When the reaction CO* → C* + O* on Al-terminated RuAl(100) is calculated with RPBE//rev-vdW-DF2, the activation energy (E$_a$) relative to the adsorbed reactant state is 1.00 eV and the E$_a$,app (from the gas-phase reactant) is 0.41 eV.
We ran HSE06 on r²SCAN geometries on a Zn atom (bonded to 5 O; 3.87 Å from the defect) at interstitial H (charge -1; as a hydroxyl; nearest metals Zn at 2.2 Å, Zn at 2.3 Å, In at 2.5 Å, In at 2.6 Å and In at 2.7 Å) in amorphous InGaZnO4 (cooled at 270 K/ps) (remark: such values missed their lab check; a learned potential made the glass; metals trap two of the electrons, and in HSE06 such forms are almost never as stable as charge +1; includes a lasting rearrangement of the glass) and found that its electric quadrupole interaction constant C_Q(⁶⁷Zn) is 20.4 MHz.
When β-Ga$_2$O$_3$ (C2/m) with substitutional Zr_Ga at a concentration of 3.2×10²¹ cm⁻³ (8.33% of Ga sites) (periodic array of neutral dopants, site beside 6 O, at the undoped r2SCAN lattice, no spin-orbit coupling) is calculated with HSE06 on r²SCAN geometries (remark: this method missed its lab check), the electron effective mass from the plasma frequency is 0.638 m_e and the intraband plasma frequency is 2.62 eV.
We ran HSE06-D3(BJ)//r²SCAN+rVV10 on the etch step (*O)3SiF + CF3(g) → (*O)2SiF• + *OCF3 (CF3• breaking the Si-O back bond, from the O side) on (101) surface of α-cristobalite SiO$_2$ with 4.9 F/nm² (1.63 nm² cell) (remark: this method missed its lab check on barriers; other bonds change too; semilocal DFT tends to lower or remove radicals' barriers) and found that its reverse barrier is 2.58 eV.
We ran transition-state theory on r²SCAN+rVV10 on the reaction C5H14NSi* + H2O → SiMe3(NMe2) + OH* at a full inhibitor layer of (dimethylamino)trimethylsilane (bound by SiMe3(NMe2) → SiC5H14N* + ½ H2; 2.0 per nm²) on bare Mo(110) (1.54 nm² cell, gas at 10 Pa) (remark: this method missed its lab check on layers' densities and losses; includes a rearrangement of the surface; the loss may only thin the layer) and found that its base-10 logarithm of the per-site net rate in s⁻¹ at 150 °C, assuming no competing reactions is 0.1, its base-10 logarithm of the per-site net rate in s⁻¹ at 250 °C, assuming no competing reactions is 0.3, its base-10 logarithm of the per-site net rate in s⁻¹ at 350 °C, assuming no competing reactions is 0.6 and its base-10 logarithm of the per-site net rate in s⁻¹ at 450 °C, assuming no competing reactions is 0.7.
When OH* dissociation to H* and O* on the Si-terminated TaSi$_2$(10$\bar{1}$2) surface is calculated with rev-vdW-DF2 (remark: not checked against measurements; the surface itself rearranges), the ΔE of reaction with adsorbates at infinite separation is -0.73 eV.
We ran DFT (r2SCAN) on an O atom (bonded to 2 Ga and 2 Zn; 3.02 Å from the defect) at interstitial H (charge -1; as a hydroxyl; nearest metals Zn at 2.6 Å, Ga at 2.6 Å, In at 2.8 Å, Ga at 2.9 Å and Zn at 3.3 Å) in amorphous phase of In-Ga-Zn-O with 3:2:1 cation stoichiometry (remark: not checked against measurements; a learned potential made the glass; metals trap two of the electrons, and in HSE06 such forms are almost never as stable as charge +1; includes a lasting rearrangement of the glass; without the cell's charged background, about 0.2 eV higher per unit of positive charge; with the core hole its sign may differ) and found that its initial-state O 1s core-level binding energy shift relative to the O average in the defect-free film is 0.47 eV and its O 1s binding energy shift without final-state effects, relative to the same atom in the absence of the defect is 0.03 eV.
We ran r²SCAN+rVV10 on one Y atom on free-standing monolayer 1H-MoS2 with one S vacancy in the upper face (at the transition state for passing through) and found that its out-of-plane position relative to the sheet centre plane is -0.65 Å, its Bader charge of Y is 1.60 e, its μ_Y (Hirshfeld) is 0.16 μB, its N↑ − N↓ is 1 μB, its shortest Y–S distance d$_{min}$ is 2.41 Å and its shortest Y–Mo distance d$_{min}$ is 2.57 Å.
When an O atom (neighbours Ga at 2.00 Å (which has 4 O), Ga at 2.12 Å (5 O), In at 2.21 Å (5 O), In at 2.32 Å (6 O); 2.07 Å from the defect) at an O vacancy (charge +1; the missing O was bonded to 3 In and 1 Ga; nearest metals Ga at 2.1 Å, In at 2.1 Å, In at 2.3 Å, In at 2.5 Å and Ga at 3.3 Å) in a-In-Ga-O (cation ratio In:Ga = 1:1) is calculated with LAK on r²SCAN geometries (remark: not checked against measurements; a learned potential made the glass; this form is never the stable one in HSE06), the isotropic ¹⁷O hyperfine constant a$_{iso}$ is -69.1 MHz, the smallest-magnitude ¹⁷O A-tensor principal component is -60.4 MHz, the intermediate-magnitude principal value of the ¹⁷O hyperfine tensor is -60.5 MHz and the principal ¹⁷O hyperfine coupling constant of largest magnitude is -86.4 MHz.
When amorphous quaternary In-Ga-Zn-O oxide, In:Ga:Zn = 1:3:2 by atom count is calculated with hybrid DFT (HSE06) (remark: a learned potential made the glass; this method's gaps are too narrow, to judge by measurements; larger cells give narrower gaps), the calculated E$_g$ including tail states is 2.83 eV.
We ran r²SCAN ΔSCF on r²SCAN+rVV10 geometries on an N atom (in C4H13HfN2; bonded to 2 C and Hf) of the adsorbed product of the step O-Hf(NMe2)3* → O-HfH(NMe2)2* + MeN=CH2 (earlier: Hf(NMe2)4 binds at O-H and loses NMe2 as HNMe2) on hydroxylated monoclinic HfO2(-111), with 2.3 terminal OH and 2.3 bridging OH per nm² (coverage 0.76 per nm²) (remark: its lab check passed, but had no case like this; the product may have lower forms) and found that its binding energy E$_b$ of the nitrogen 1s level with respect to the vacuum level of the surface without adsorbates (calibrated to one measured line) is 402.68 eV.
We ran DFT-PBEsol on perovskite-type SrTiO$_3$ in which hafnium replaces 4 of the titanium atoms in 8 formula units (one quasi-random cell, stress-free, space group Cc, pseudocubic axes a ≤ b ≤ c) (remark: not checked against measurements; omits the quantum motion that keeps real SrTiO3 non-polar; includes local shifts around the defects) and found that its polar displacement parallel to a averaged over titanium sites is 0.053 Å, its b component of the average Ti polar displacement is 0.077 Å and its average polar displacement of Ti along c is 0.077 Å.
When bismuth substituting for lead at the 180-degree domain wall on (100) in tetragonal PbTiO$_3$ (with a and b clamped to SrTiO3, charge +1, defect at (0, 0, 0) of the non-polar parent's cell, one defect per 65 Å² of wall, wall moving held flat) is calculated with HSE06 on r²SCAN+rVV10 geometries (remark: not checked against measurements; may not be converged with the cell's length), the activation energy for motion of an equal area of pristine domain wall is 0.402 eV.
We ran hybrid DFT (HSE06) on Zr$_{Nb}$ in trigonal LiNbO$_3$ and found that its nearest-neighbour Zr–O distance, charge state +3 is 1.93 Å, its off-center displacement of Zr (charge state +3) is 0.35 Å, its nearest-neighbour Zr–O distance, charge state -1 is 2.00 Å and its off-center displacement of Zr (charge state -1) is 0.03 Å.
When the gas-phase dissociative ionization e⁻ + As(tBu)Cl2 → As(tBu)Cl⁺ + Cl + 2 e⁻ is calculated with CCSD(T)//ωB97X-D3(BJ) (remark: not checked against measurements), the thermodynamic energy threshold E$_{thr}$ at 0 K is 11.22 eV.
We ran rev-vdW-DF2 on cyclo[CH(SiH$_3$)CHCHCHCH] adsorbed on the Si-terminated (011) surface of MnP-type RhSi (b < a < c) (remark: a pose with a barely broken bond is lower; some starts fell apart, so it may be short-lived) and found that its longest carbon-carbon bond length in the adsorbate is 1.56 Å.
We ran scalar-relativistic r²SCAN on a pair of neutral K and Hg atoms in vacuum (lowest electronic state found, spin-unrestricted) and found that its N↑ − N↓ at 0.7 Å separation is 1, its N↑ − N↓ at 0.8 Å separation is 1, its N↑ − N↓ at 0.9 Å separation is 1, its N↑ − N↓ at 1 Å separation is 1, its N↑ − N↓ at 1.1 Å separation is 1 and its N↑ − N↓ at 1.2 Å separation is 1.
When an N vacancy in a stack of amorphous HfO2 between TiN(111) electrodes with 5.2 more O per nm² (1.1 Å inside the electrode from interface 1, at a site bonded to 6 Ti, 8.6×10¹³ per cm²) is calculated with LAK (remark: one site in one model; includes a wider rearrangement of the stack; the oxide holds a little charge at the Fermi level; only its sign was checked against measurements), the Δφ$_{bn}$ (positive if EWF rises) is -0.02 eV.
We ran DFT (r2SCAN) on N at the Σ13 (510)[001] symmetric tilt grain boundary in fcc Cu (substituting on the most compressed Cu site, one solute atom per 0.98 nm²) (remark: this method missed its lab check) and found that its solute segregation energy, referenced to an interstitial site in bulk Cu (negative values favour segregation) is -0.34 eV.
When an O atom (bonded to 2 In and 1 Ga; 3.18 Å from the defect) at an O vacancy (charge +2; the missing O was bonded to 3 In and 1 Ga; nearest metals In at 2.2 Å, In at 2.3 Å, In at 2.4 Å, Ga at 2.4 Å and In at 3.1 Å) in amorphous phase of In-Ga-Zn-O with 4:1:1 cation stoichiometry is calculated with HSE06 on r²SCAN geometries (remark: such values missed their lab check; a learned potential made the glass), the ¹⁷O quadrupolar coupling constant C_Q is 5.42 MHz.
When a freestanding NW (wire axis ∥ [110], D = 1.48 nm) of CuAl$_2$ [I4/mcm] (102 atoms per repeat, as Al68Cu34) is calculated with RPBE on rescaled r²SCAN geometries (remark: this method missed its lab check on elements' work functions), the WF is 4.15 eV.
We ran ωB97M-V//ωB97X-D3(BJ) on dissociative electron attachment to gas-phase SbI$_2$ yielding I⁻ and SbI (remark: not checked against measurements) and found that its thermodynamic energy threshold E$_{thr}$ at 0 K is -0.99 eV.
We ran harmonic transition-state theory on RPBE//rev-vdW-DF2 on the reaction cyclo[CH(SiH2)CHCHCHCH]* → (Cp)* + SiH2* on Si-terminated C54-TiSi2(111) (remark: the surface itself rearranges) and found that its log10 of the reverse rate coefficient in s⁻¹ per surface site at 300 °C, for unit coverages of the reacting species is 6.2.
When Ba$_{Ga}$ in wurtzite GaN (charge -1, no free-carrier scattering, 1e20 defects/cm³, 300 K, relaxation-time approximation) is calculated with PBEsol (partly with r²SCAN force constants) + T-matrix and Boltzmann transport (remark: the same calculation in r2SCAN missed its lab check on dopants that give free carriers; the defect's scattering is probably a little low; from a small supercell, whose images affect the defect strongly), the cut-off frequency below which phonon modes account for 50% of the lattice heat conduction is 3.3 THz and the phonon mean free path at 50% cumulative thermal conductivity is 120 nm.
We ran r²SCAN+rVV10 on the reaction In* + 3 HCl(g) + 2 pyridine(g) → In vacancy holding 3 H + InCl3(py)2(g) (py = pyridine) at a top In atom (originally bonded to 5 O) on bare bixbyite In2O3(111) (1.78 nm² cell) (remark: not checked against measurements) and found that its overall energy of reaction per atom etched is -3.70 eV.
We ran transition-state theory on rev-vdW-DF2//r²SCAN+rVV10 on the reaction O-H* + Ru(EtCp)(NC4H4) → O-Ru(EtCp)* + pyrrole (Ru(EtCp)(NC4H4) = (ethylcyclopentadienyl)(pyrrolyl)ruthenium) on amorphous Al$_2$O$_3$ surface with an OH density of 7.2 nm⁻² (1.11 nm² cell, gas at 10 Pa) (remark: this method missed its lab check on sticking probabilities; a lower path may exist; one patch of a glass that a learned potential made; the slab has a lower form) and found that its base-10 logarithm of the per-site net rate in s⁻¹ at 150 °C, assuming no competing reactions is -7.4, its base-10 logarithm of the per-site net rate in s⁻¹ at 250 °C, assuming no competing reactions is -3.4, its base-10 logarithm of the per-site net rate in s⁻¹ at 350 °C, assuming no competing reactions is -1.7 and its base-10 logarithm of the per-site net rate in s⁻¹ at 450 °C, assuming no competing reactions is -1.6.
We ran hybrid DFT (HSE06) on ScNi2 [Fd-3m] (r2SCAN structure) and found that its average Fermi velocity is 4.95 ×10⁵ m/s.
We ran r²SCAN+rVV10 on the reaction O-H* + Ru(EtCp)2 → O-Ru(EtCp)* + EtCpH (Ru(EtCp)2 = bis(ethylcyclopentadienyl)ruthenium) at a full inhibitor layer of acetylacetone (enol) (bound by Hacac + OH* → C5H7O2* + H2O; 2.0 per nm²), less one molecule per cell, on amorphous TiO$_2$ surface with an OH density of 4.1 nm⁻² (1.46 nm² cell) (remark: not checked against measurements; one patch of a glass that a learned potential made) and found that its ΔE$_{TS}$ (vs. separated reactants) is 1.46 eV, its E$_a$ from the adsorbed state is 2.43 eV, its inhibitor-induced shift in transition-state energy (inhibited minus uninhibited surface, each at its best site) is 1.05 eV, its energy change of reaction from isolated reactants to adsorbed products is 0.25 eV and its overall energy change of reaction from isolated reactants to isolated products is 1.27 eV.
We ran DFT (r2SCAN) on As$_{O}$ in β-Ga$_2$O$_3$ [C2/m] (charge +1, on the O site with 3 Ga at 1.84 to 1.94 Å) (remark: such values missed their lab check, which had only other elements) and found that its initial-state ΔE$_B$(Ga 2p) w.r.t. perfect crystal (avg. of 2 atoms at r = 2.3 Å from defect center, lower-valued of 2 site types at this r) is 0.54 eV, its Ga 2p BE shift vs. defect-free bulk in the initial-state approximation (single atom 2.3 Å from the defect centre, higher-valued of 2 environments at this distance) is 0.74 eV, its initial-state chemical shift of the Ga 2p binding energy with respect to the defect-free host, averaged over 2 atoms located 3.1 Å from the center of the defect is 0.68 eV and its Ga 2p XPS binding energy shift from the pristine host (initial-state approximation, one atom 3.3 Å away from the defect center) is 0.76 eV.
When the Ga-O bond-breaking step in wet etching of Ga$_2$O$_3$ (modeled by the Ga(OH)$_2$(H$_2$O)-OGa(OH)$_2$(H$_2$O) cluster) by liquid water (3 further explicit waters, in pure water, hydrolysis) is calculated with ωB97M-V/C-PCM//B3LYP-D4 (remark: this method missed its lab check; includes the metal's uptake of water; the metal may hold too few waters; forms with a further bridge, which can be much lower, were left out), the relative Gibbs energy of the pre-reactive complex (25 °C, separated reactants as zero) is -12.3 kJ/mol, the activation free energy ΔG‡ for breaking the Ga-O bond at 25 °C (referenced to infinitely separated reactants) is 14.0 kJ/mol and the ΔG(separated reactants → product complex) at 25 °C is -5.4 kJ/mol.
When atomic Si(ads) on the Si/Zr-terminated (111) plane of CrB-type ZrSi (ideal cut, lowest-energy termination) is calculated with RPBE (remark: not checked against measurements), the effective formation energy at 300 °C relative to the stoichiometric bulk crystal is 0.39 eV.
When the band of the bend of SiH bonded to three C (6 modes per cell) at the reacting site before the step SiH4(g) → SiH3* + H* (at two bonded surface atoms (bare Si and bare C)) on otherwise H-covered 4H-SiC(11-20) (1.1 nm² cell) is calculated with DFT-PBEsol (remark: not checked against measurements; less sure, as it couples to atoms that were held; rough, from few k-points), the total in-plane IR intensity per cell (both components added) is 1800 km/mol.